{"compound": "CoZnSb", "space_group": "F4̄3m, No. 216", "system": "neutral Sb interstitial (Sbᵢ), periodic cell with 24 atoms", "method": "r2SCAN+rVV10", "N(E) within ~0.4 eV of EF [states/eV per atom]": 0.553}
{"compound": "YCuSi", "space_group": "P6₃/mmc, No. 194", "method": "r2SCAN+D3(BJ)-ATM", "N(E) within ~0.4 eV of EF [states/eV per atom]": 0.403}
{"compound": "Ba₂PdAg₃Sb₄", "space_group": "P4̄m2, No. 115", "method": "N12", "N(E) within ~0.4 eV of EF [states/eV per atom]": 0.428}
{"compound": "SnSTe", "space_group": "I4₁md, No. 109", "system": "Se replacing Te (Se_{Te}), substituted fraction x = 1/8", "method": "DFT-HSE06", "remark": "doubtful: this method may have relaxed the cell to another structure than the given one", "N(E) within ~0.4 eV of EF [states/eV per atom]": 0.154}
{"compound": "WVS₄", "space_group": "P3̄m1, No. 164", "system": "Sc replacing vanadium (Sc_{V}), substituted fraction x = 1/6", "method": "HSE06+D3(BJ)", "N(E) within ~0.4 eV of EF [states/eV per atom]": 0.080, "degree of spin polarisation around EF [%]": 57.64, "net spin magnetization integrated over the cell [μB]": 4.17, "largest single-site spin moment (m_max) [μB]": 1.040}
{"compound": "Mg14NiSn", "space_group": "P-6m2", "system": "neutral Ni-on-Mg antisite (next to 10 Mg, 1 Ni and 1 Sn), 32-atom cell", "method": "AM05", "N(E) within ~0.4 eV of EF [states/eV per atom]": 0.393}
{"compound": "TiMo₃Te₈", "space_group": "Pmm2, No. 25", "system": "neutral Te monovacancy (V_{Te}) (site 2 of 4), periodic cell with 24 atoms", "method": "DFT-r2SCAN", "N(E) within ~0.4 eV of EF [states/eV per atom]": 0.512}
{"compound": "TaW₂S₄Se₂", "space_group": "Cm, No. 8", "system": "neutral Se monovacancy (V_{Se}) (next to 1 Ta and 2 W), periodic cell with 27 atoms", "method": "DFT-PBEsol", "N(E) within ~0.4 eV of EF [states/eV per atom]": 0.404}
{"compound": "Ti₂Rh₆B", "space_group": "Fm3̄m, No. 225", "method": "r2SCAN+SOC", "N(E) within ~0.4 eV of EF [states/eV per atom]": 0.529}
{"compound": "CuF₃ (copper(III) fluoride)", "space_group": "Im3̄, No. 204", "system": "Cd replacing Cu (Cd_{Cu}), substituted fraction x = 1/8", "method": "DFT-PBEsol", "N(E) within ~0.4 eV of EF [states/eV per atom]": 0.412}
{"compound": "Nb₈Mn₃Fe₅", "space_group": "Pm3̄m, No. 221", "method": "DFT (LDA)", "N(E) within ~0.4 eV of EF [states/eV per atom]": 0.989, "degree of spin polarisation around EF [%]": 36.07, "largest single-site spin moment (m_max) [μB]": 1.058}
{"compound": "Pt₉AlSn₂", "space_group": "P4/mmm, No. 123", "system": "Zn replacing Pt (Zn_{Pt}) (site 3 of 4), substituted fraction x = 1/36", "method": "DFT-PBEsol", "N(E) within ~0.4 eV of EF [states/eV per atom]": 0.355}
{"compound": "BaPtGaSn₂", "space_group": "I4mm, No. 107", "system": "Y replacing Ba (Y_{Ba}), substituted fraction x = 1/5", "method": "DFT-r2SCAN", "N(E) within ~0.4 eV of EF [states/eV per atom]": 0.307}
{"compound": "Y₂MnPt₃Ga₄", "space_group": "P4̄m2, No. 115", "system": "neutral Ga-on-Pt antisite defect (Ga_{Pt}) (5-fold site), periodic cell with 30 atoms", "method": "DFT-r2SCAN", "N(E) within ~0.4 eV of EF [states/eV per atom]": 0.497, "degree of spin polarisation around EF [%]": -0.83, "net spin magnetization integrated over the cell [μB]": 9.255, "largest single-site spin moment (m_max) [μB]": 3.605}
{"compound": "TiNbPdZn", "space_group": "P4mm", "system": "neutral Ti-on-Pd antisite, 32-atom cell", "method": "DFT-PBEsol", "N(E) within ~0.4 eV of EF [states/eV per atom]": 0.899}
{"compound": "C11b Ti₂Pd", "system": "La replacing Ti (La_{Ti}), substituted fraction x = 1/18", "method": "DFT-PBEsol", "N(E) within ~0.4 eV of EF [states/eV per atom]": 0.847}
{"compound": "MgPd₂Cu", "space_group": "C2/m, No. 12", "system": "Zn replacing Cu (Zn_{Cu}), substituted fraction x = 1/8", "method": "DFT (LDA)", "N(E) within ~0.4 eV of EF [states/eV per atom]": 0.235}
{"compound": "Bi2Te3-type diindium tritelluride", "space_group": "R3̄m, No. 166", "system": "Cd replacing In (Cd_{In}), substituted fraction x = 1/14", "method": "HSE06+D3(BJ)", "N(E) within ~0.4 eV of EF [states/eV per atom]": 0.220}
{"compound": "La₂Pt₃NiGa₄", "space_group": "P4̄m2, No. 115", "method": "DFT-r2SCAN", "N(E) within ~0.4 eV of EF [states/eV per atom]": 0.664}
{"compound": "RhPt₂Bi₄", "space_group": "C2/m, No. 12", "system": "neutral Bi monovacancy (V_{Bi}) (5-fold site), periodic cell with 28 atoms", "method": "r2SCAN+SOC", "N(E) within ~0.4 eV of EF [states/eV per atom]": 0.532}
{"compound": "MgCeSn2", "space_group": "I-42m", "method": "DFT-PBEsol", "N(E) within ~0.4 eV of EF [states/eV per atom]": 2.338, "degree of spin polarisation around EF [%]": 57.96, "largest single-site spin moment (m_max) [μB]": 0.717}
{"compound": "Ni₂Al₉", "space_group": "P2₁/c, No. 14", "method": "rev-vdW-DF2", "N(E) within ~0.4 eV of EF [states/eV per atom]": 0.331}
{"compound": "W4CoCuAl10", "space_group": "P4/mmm", "system": "Mo substituting for W (next to 8 Al and 4 Co), 25% Mo", "method": "DFT-HSE06", "N(E) within ~0.4 eV of EF [states/eV per atom]": 0.109, "degree of spin polarisation around EF [%]": -10.94, "net spin magnetization integrated over the cell [μB]": 2.14, "largest single-site spin moment (m_max) [μB]": 2.016}
{"compound": "Zr₂B", "space_group": "R3m, No. 160", "system": "neutral Zr monovacancy (V_{Zr}) (site 2 of 4), periodic cell with 24 atoms", "method": "r2SCAN+SOC", "N(E) within ~0.4 eV of EF [states/eV per atom]": 0.777}
{"compound": "Zr2Ag", "space_group": "I4/mmm", "system": "In substituting for Ag, 20% In", "method": "DFT (LDA)", "N(E) within ~0.4 eV of EF [states/eV per atom]": 0.897}
{"compound": "PtInF6", "space_group": "P-1", "system": "neutral In vacancy, 32-atom cell", "method": "DFT-PBEsol", "N(E) within ~0.4 eV of EF [states/eV per atom]": 0.200}
{"compound": "Zr4WZn3", "space_group": "P4/mmm", "system": "Ni substituting for Zn (next to 1 W, 5 Zn and 8 Zr), 1 in 12", "method": "DFT-HSE06", "N(E) within ~0.4 eV of EF [states/eV per atom]": 0.581}
{"compound": "VRh₃", "space_group": "Pm3̄m, No. 221", "system": "Zr replacing vanadium (Zr_{V}), substituted fraction x = 1/8", "method": "vdW-DF-cx", "N(E) within ~0.4 eV of EF [states/eV per atom]": 0.753}
{"compound": "RhNiZn₂", "space_group": "Fm3̄m, No. 225", "method": "LAK", "N(E) within ~0.4 eV of EF [states/eV per atom]": 0.351}
{"compound": "Y₂Pd₃CuGa₄", "space_group": "P4̄m2, No. 115", "system": "neutral Ga monovacancy (V_{Ga}) (site 1 of 3), periodic cell with 30 atoms", "method": "DFT-r2SCAN", "N(E) within ~0.4 eV of EF [states/eV per atom]": 0.530}
{"compound": "MgPd2Ag", "space_group": "P4/mmm", "system": "neutral Mg vacancy, 32-atom cell", "method": "DFT-PBEsol", "N(E) within ~0.4 eV of EF [states/eV per atom]": 0.451}
{"compound": "Pb₂ZrNbO₆", "space_group": "R3m, No. 160", "method": "DFT (LDA)", "N(E) within ~0.4 eV of EF [states/eV per atom]": 0.373}